Calculated properties

a-HfO2 (6.7 OH/nm²), reaction O-H* + Hf(OiPr)4 → O-Hf(OiPr)3* + iPrOH (Hf(OiPr)4 = tetraisopropoxohafnium), 2.39 nm² cell, gas at 10 Pa | transition-state theory on r²SCAN+rVV10 (remark: this method missed its lab check on sticking probabilities; one patch of a glass that a learned potential made) | Arrhenius activation energy of the reaction from the adsorbed state (250 °C): 0.73 eV | log10 of the prefactor of the reaction from the adsorbed state in s⁻¹ (250 °C): 12.7 | log10 of the rate constant of the reaction from the adsorbed state in s⁻¹ (250 °C): 5.7 | log10 of the reverse rate constant in s⁻¹ (250 °C): 12.7 | log10 of the reaction probability per collision (250 °C): 0.0
NH2/NH-terminated amorphous Si3N4 (4.3 NH2/nm², 4.3 NH/nm²), reaction N-H* + Si(NCO)4 → N-Si(NCO)3* + HNCO, 1.16 nm² cell, gas at 10 Pa | transition-state theory on r²SCAN+rVV10 (remark: this method missed its lab check on sticking probabilities; its edge-sharing tetrahedra may be unusually reactive; one patch of a glass that a learned potential made; the slab has a lower form) | Arrhenius activation energy of the reaction from the adsorbed state (250 °C): 0.41 eV | log10 of the prefactor of the reaction from the adsorbed state in s⁻¹ (250 °C): 11.1 | log10 of the rate constant of the reaction from the adsorbed state in s⁻¹ (250 °C): 7.2 | log10 of the reverse rate constant in s⁻¹ (250 °C): 2.9 | log10 of the reaction probability per collision (250 °C): -3.8
clean W(110), reaction CHO2* + H2O → HCOOH + OH* at a full inhibitor layer of HCOOH (bound by HCOOH → CHO2* + ½ H2; 7.4 per nm²), 1.48 nm² cell, gas at 10 Pa | transition-state theory on rev-vdW-DF2//r²SCAN+rVV10 (remark: r2SCAN+rVV10 missed its lab check on layers' densities and losses) | Arrhenius activation energy of the reaction from the adsorbed state (250 °C): 0.67 eV | log10 of the rate constant of the reaction from the adsorbed state in s⁻¹ (250 °C): 5.9 | log10 of the reverse rate constant in s⁻¹ (250 °C): 11.7 | Arrhenius activation energy of desorption of the gaseous product (250 °C): 1.05 eV | log10 of the rate constant of desorption of the gaseous product in s⁻¹ (250 °C): 8.0 | log10 of the reaction probability per collision (250 °C): -9.3
α-cristobalite SiO2(101) surface with a single-silanol density of 4.9 nm⁻², reaction O-H* + RuCp2 → O-Ru(C5H5)* + CpH (RuCp2 = bis(cyclopentadienyl)ruthenium), 1.63 nm² cell, gas at 10 Pa | transition-state theory on r²SCAN+rVV10 (remark: this method missed its lab check on sticking probabilities) | Arrhenius activation energy of the reaction from the adsorbed state (250 °C): 1.82 eV | log10 of the prefactor of the reaction from the adsorbed state in s⁻¹ (250 °C): 12.5 | log10 of the rate constant of the reaction from the adsorbed state in s⁻¹ (250 °C): -5.0 | log10 of the reverse rate constant in s⁻¹ (250 °C): 7.3 | log10 of the forward rate per site in s⁻¹, ignoring the reverse reaction (250 °C): -10.5
amorphous WO3 with 4.1 OH per nm² (a model of tungsten's native oxide), reaction C2H3O2* + H2 → AcOH + H* at a full inhibitor layer of acetic acid (bound by AcOH + OH* → C2H3O2* + H2O; 3.4 per nm²), 1.46 nm² cell, gas at 10 Pa | transition-state theory on ωB97M-V//r²SCAN+rVV10 (remark: r2SCAN+rVV10 missed its lab check on layers' densities and losses; from a constrained structure, not a true saddle; one patch of a glass that a learned potential made; the reference surface relaxed to a lower form; with estimated vibrations) | Arrhenius activation energy of the reaction from the adsorbed state (250 °C): 1.17 eV | log10 of the rate constant of the reaction from the adsorbed state in s⁻¹ (250 °C): 0.4 | log10 of the reaction probability per collision (250 °C): -11.9
clean (110)-oriented NiAl surface, reaction [C4H9S]* + MoCl5 → Cl* + [C4H9S]MoCl4 at a full inhibitor layer of butanethiol (bound by BuSH → C4H9S* + ½ H2; 6.5 per nm²), less one molecule per cell,, 0.92 nm² cell, gas at 10 Pa | transition-state theory on r²SCAN+rVV10 (remark: not checked against measurements; a lower path may exist; each molecule is taken to wait as the bound ion; from a constrained structure, not a true saddle; the adsorbed precursor is ionized, so this holds only at about one per cell; the reference layer relaxed to a lower form; the top may be a constrained point on the way into the layer; with estimated vibrations) | Arrhenius activation energy of the reaction from the adsorbed state (400 °C): 1.33 eV | log10 of the prefactor of the reaction from the adsorbed state in s⁻¹ (400 °C): 12.2 | log10 of the rate constant of the reaction from the adsorbed state in s⁻¹ (400 °C): 2.2
bare Pt(111), reaction [C4H7O]* + MoO2Cl2 → Cl* + [C4H7O]MoO2Cl* at a full inhibitor layer of butanal (bound by butanal → C4H7O* + ½ H2; 5.4 per nm²), less one molecule per cell,, 1.67 nm² cell, gas at 10 Pa | transition-state theory on rev-vdW-DF2//r²SCAN+rVV10 (remark: not checked against measurements; from a constrained structure, not a true saddle; the reference layer relaxed to a lower form; the top may be a constrained point on the way into the layer; with estimated vibrations) | Arrhenius activation energy of the reaction from the adsorbed state (400 °C): 0.54 eV | log10 of the rate constant of the reaction from the adsorbed state in s⁻¹ (400 °C): 9.2 | log10 of the forward rate per site in s⁻¹, ignoring the reverse reaction (400 °C): -2.7
molybdenum (110) surface with an ordered (2×1) oxygen adlayer in three-fold hollows at half-monolayer coverage, reaction Ru(EtCp)2 → C14H17Ru* + H* (by C-H scission, on the surface's metal atoms; Ru(EtCp)2 = bis(ethylcyclopentadienyl)ruthenium) at a full inhibitor layer of (dimethylamino)trimethylsilane (bound by SiMe3(NMe2) → SiC3H9* + C2H6N*; 1.1 per nm²), 1.82 nm² cell, gas at 10 Pa | transition-state theory on r²SCAN+rVV10 (remark: not checked against measurements; an unconfirmed saddle; the inhibitors move aside, over an unknown barrier; with estimated vibrations) | Arrhenius activation energy of the reaction from the adsorbed state (250 °C): 1.13 eV | log10 of the prefactor of the reaction from the adsorbed state in s⁻¹ (250 °C): 13.5 | log10 of the rate constant of the reaction from the adsorbed state in s⁻¹ (250 °C): 2.6 | log10 of the reverse rate constant in s⁻¹ (250 °C): 10.0 | log10 of the reaction probability per collision (250 °C): -7.9
a-Al2O3 (7.2 OH/nm²), reaction [C8H11O2Si]* + Mo(CO)6 → [C8H11O2Si]Mo(CO)5* + CO at a full inhibitor layer of trimethoxy(phenyl)silane (bound by SiPh(OMe)3 + H* → SiC8H11O2* + CH4O; 1.8 per nm²), 1.11 nm² cell, gas at 10 Pa | transition-state theory on ωB97M-V//r²SCAN+rVV10 (remark: not checked against measurements; one patch of a glass that a learned potential made; the slab has a lower form; with estimated vibrations) | Arrhenius activation energy of the reaction from the adsorbed state (250 °C): 1.25 eV | log10 of the rate constant of the reaction from the adsorbed state in s⁻¹ (250 °C): 0.8 | log10 of the reverse rate constant in s⁻¹ (250 °C): 7.4 | log10 of the reaction probability per collision (250 °C): -9.8
a-InGaZnO4 (6.9 OH/nm²), reaction O-H* + MoF6 → O-MoF5* + HF (with that O pulled off the surface in the product's settled form), 1.16 nm² cell, gas at 10 Pa | transition-state theory on HSE06-D3(BJ)//r²SCAN+rVV10 (remark: r2SCAN+rVV10 missed its lab check on sticking probabilities; a lower, reacted state exists; includes a rearrangement of the surface; one patch of a glass that a learned potential made; other bonds change too; the slab has a lower form; with estimated vibrations) | Arrhenius activation energy of the reaction from the adsorbed state (250 °C): 0.88 eV | log10 of the rate constant of the reaction from the adsorbed state in s⁻¹ (250 °C): 5.0
clean Ru(0001), reaction [C5H6O2]H* + TiCl4 → [C5H6O2]TiCl3* + HCl at a full inhibitor layer of acetylacetone (enol) (bound by Hacac → C5H7O2* + ½ H2; 2.5 per nm²), 1.57 nm² cell, gas at 10 Pa | transition-state theory on rev-vdW-DF2//r²SCAN+rVV10 (remark: not checked against measurements; from a constrained structure, not a true saddle; the top may be a constrained point on the way into the layer; with estimated vibrations) | Arrhenius activation energy of the reaction from the adsorbed state (250 °C): 0.30 eV | log10 of the rate constant of the reaction from the adsorbed state in s⁻¹ (250 °C): 9.2
AlN(0001), with NH2 on three in four of the top Al atoms and NH3 on the rest, carrying the product of N-H* + MoO2(acac)2 → N-MoO(OH)(acac)2*, reaction MoO(OH)(acac)2* + H2 → MoHO(OH)(acac)* + Hacac, 1.00 nm² cell, gas at 10 Pa | transition-state theory on HSE06-D3(BJ)//r²SCAN+rVV10 (remark: not checked against measurements; an unconfirmed saddle; the adsorbed and transition states count from slightly different forms of the surface; the polar slab has an unscreened field; the precursor's own reaction is doubtful; the saddle covers only part of the step; with estimated vibrations) | Arrhenius activation energy of the reaction from the adsorbed state (250 °C): 0.98 eV | log10 of the rate constant of the reaction from the adsorbed state in s⁻¹ (250 °C): 2.8
disordered RuO2 on Ru(0001) with an OH density of 3.8 nm⁻² (ruthenium native-oxide model), reaction O-H* + MoO2Br2 → O-MoO2Br* + HBr, 1.57 nm² cell, gas at 10 Pa | transition-state theory on r²SCAN+rVV10 (remark: this method missed its lab check on sticking probabilities; includes a change of the surface's moments; one patch of a glass that a learned potential made; the adsorbed molecule has a nearly broken bond) | Arrhenius activation energy of the reaction from the adsorbed state (250 °C): 1.11 eV | log10 of the prefactor of the reaction from the adsorbed state in s⁻¹ (250 °C): 13.6 | log10 of the rate constant of the reaction from the adsorbed state in s⁻¹ (250 °C): 2.8
clean Cu(111), reaction Hf(NMe2)4 → Hf(NMe2)3* + NMe2* (Hf(NMe2)4 = tetrakis(dimethylamido)hafnium) at a full inhibitor layer of octylphosphonic acid (bound by OctPO3H2 → PC8H18O3* + ½ H2; 5.4 per nm²), 1.48 nm² cell, gas at 10 Pa | transition-state theory on rev-vdW-DF2//r²SCAN+rVV10 (remark: not checked against measurements; a surface atom is drawn up, over an unknown barrier; from a constrained structure, not a true saddle; its electronic state is in doubt; the inhibitors move aside, over an unknown barrier; with estimated vibrations) | Arrhenius activation energy of the reaction from the adsorbed state (250 °C): 4.40 eV | log10 of the rate constant of the reaction from the adsorbed state in s⁻¹ (250 °C): -32.5 | log10 of the reaction probability per collision (250 °C): -48.1
hydroxylated hexagonal La2O3(0001) slab with a surface OH concentration of 10.0 nm⁻², reaction [C6H6N]* + MoCl5 → Cl* + [C6H6N]MoCl4 at a full inhibitor layer of aniline (bound by aniline + OH* → C6H6N* + H2O; 3.3 per nm²), 1.20 nm² cell, gas at 10 Pa | transition-state theory on optB88-vdW//r²SCAN+rVV10 (remark: not checked against measurements; from a constrained structure, not a true saddle; the adsorbed precursor is ionized, so this holds only at about one per cell; the constraint may raise the top; the slab has a lower form; the surface has many forms, and lower ones may exist; with estimated vibrations) | Arrhenius activation energy of the reaction from the adsorbed state (400 °C): 0.34 eV | log10 of the rate constant of the reaction from the adsorbed state in s⁻¹ (400 °C): 8.6
w-CoO(0001) with a bridging OH density of 5.7 × 10¹⁴ cm⁻² (Co native oxide model), reaction O-H* + MoO2Cl2 → O-MoO2Cl* + HCl at a full inhibitor layer of butylphosphonic acid (bound by BuPO3H2 → PC4H10O3* + H*; 2.8 per nm²), 1.40 nm² cell, gas at 10 Pa | transition-state theory on HSE06-D3(BJ)//r²SCAN+rVV10 (remark: not checked against measurements; an unconfirmed saddle; its electronic state is in doubt; with estimated vibrations) | Arrhenius activation energy of the reaction from the adsorbed state (400 °C): 1.55 eV | log10 of the rate constant of the reaction from the adsorbed state in s⁻¹ (400 °C): 1.6 | log10 of the reaction probability per collision (400 °C): -7.7
O-terminated TiN(111) with 1 ML O on the sites of the next N layer and H on 1/3 of the O atoms, reaction O-H* + MoO2(acac)2 → O-MoO2(acac)* + Hacac (MoO2(acac)2 = bis(acetylacetonato)dioxomolybdenum), 1.62 nm² cell, gas at 10 Pa | transition-state theory on rev-vdW-DF2//r²SCAN+rVV10 (remark: this method missed its lab check on sticking probabilities; a structure isn't fully relaxed; includes a rearrangement of the surface; other bonds change too; the path was followed in a higher electronic state) | Arrhenius activation energy of the reaction from the adsorbed state (250 °C): 1.42 eV | log10 of the rate constant of the reaction from the adsorbed state in s⁻¹ (250 °C): -0.7
bare TaN(100), cubic phase, distorted, reaction Hf(NEtMe)4 → Hf(NEtMe)3* + NEtMe* (Hf(NEtMe)4 = tetrakis(ethylmethylamido)hafnium), 1.54 nm² cell, gas at 10 Pa | transition-state theory on optB88-vdW//r²SCAN+rVV10 (remark: r2SCAN+rVV10 missed its lab check on sticking probabilities; a structure isn't fully relaxed; an approximate top, which may be no true saddle; its electronic state is in doubt; the ideal slab's distortion is peculiar to this cell) | Arrhenius activation energy of the reaction from the adsorbed state (250 °C): 0.47 eV | log10 of the rate constant of the reaction from the adsorbed state in s⁻¹ (250 °C): 8.3 | log10 of the reverse rate constant in s⁻¹ (250 °C): 3.9 | log10 of the reaction probability per collision (250 °C): 0.0
Si(100)-(2×1), with one NH2 and one H on each dimer, and every NH2 on the same side of the row, reaction N-H* + MoO2Cl2 → N-MoO2Cl* + HCl, 1.18 nm² cell, gas at 10 Pa | transition-state theory on rev-vdW-DF2//r²SCAN+rVV10 (remark: this method missed its lab check on sticking probabilities) | Arrhenius activation energy of the reaction from the adsorbed state (250 °C): 0.38 eV | log10 of the rate constant of the reaction from the adsorbed state in s⁻¹ (250 °C): 9.2 | log10 of the reaction probability per collision (250 °C): -1.4
bare Co(0001), reaction MoO2Cl2 → MoOCl2* + O* at a full inhibitor layer of butylphosphonic acid (bound by BuPO3H2 → PC4H10O3* + ½ H2; 5.4 per nm²), 1.47 nm² cell, gas at 10 Pa | transition-state theory on rev-vdW-DF2//r²SCAN+rVV10 (remark: not checked against measurements; a higher saddle may lie on the way; an unconfirmed saddle; the inhibitors move aside, over an unknown barrier; the top may be a constrained point on the way into the layer; with estimated vibrations) | Arrhenius activation energy of the reaction from the adsorbed state (400 °C): 4.42 eV | log10 of the rate constant of the reaction from the adsorbed state in s⁻¹ (400 °C): -20.6 | log10 of the reverse rate constant in s⁻¹ (400 °C): -3.5 | log10 of the forward rate per site in s⁻¹, ignoring the reverse reaction (400 °C): -31.2
amorphous MoO3 with an OH density of 4.1 nm⁻², as a model of native Mo oxide, reaction C2H5O* + H2O → EtOH + OH* at a full inhibitor layer of ethanol (bound by EtOH + OH* → C2H5O* + H2O; 3.4 per nm²), 1.46 nm² cell, gas at 10 Pa | transition-state theory on optB88-vdW//r²SCAN+rVV10 (remark: r2SCAN+rVV10 missed its lab check on layers' densities and losses; one patch of a glass that a learned potential made) | Arrhenius activation energy of the reaction from the adsorbed state (250 °C): 0.60 eV | log10 of the rate constant of the reaction from the adsorbed state in s⁻¹ (250 °C): 6.3 | log10 of the reaction probability per collision (250 °C): -7.0
clean (100)-oriented TiC surface, reaction [C4H9S]* + Ru(EtCp)2 → EtCp* + [C4H9S]Ru(EtCp) (Ru(EtCp)2 = bis(ethylcyclopentadienyl)ruthenium) at a full inhibitor layer of butanethiol (bound by BuSH → C4H9S* + H*; 2.5 per nm²), 1.21 nm² cell, gas at 10 Pa | transition-state theory on optB88-vdW//r²SCAN+rVV10 (remark: not checked against measurements; from a constrained structure, not a true saddle; with estimated vibrations) | Arrhenius activation energy of the reaction from the adsorbed state (250 °C): 3.25 eV | log10 of the rate constant of the reaction from the adsorbed state in s⁻¹ (250 °C): -18.2 | log10 of the reaction probability per collision (250 °C): -25.2
Ge(100) (2×1) reconstructed surface with every dimer atom capped by one H, reaction Ge-H* + SiCl4 → Ge-Cl* + SiHCl3, 1.28 nm² cell, gas at 10 Pa | transition-state theory on optB88-vdW//r²SCAN+rVV10 (remark: r2SCAN+rVV10 missed its lab check on sticking probabilities) | Arrhenius activation energy of the reaction from the adsorbed state (250 °C): 1.32 eV | log10 of the rate constant of the reaction from the adsorbed state in s⁻¹ (250 °C): -0.5 | log10 of the reverse rate constant in s⁻¹ (250 °C): -0.8 | log10 of the reaction probability per collision (250 °C): -13.1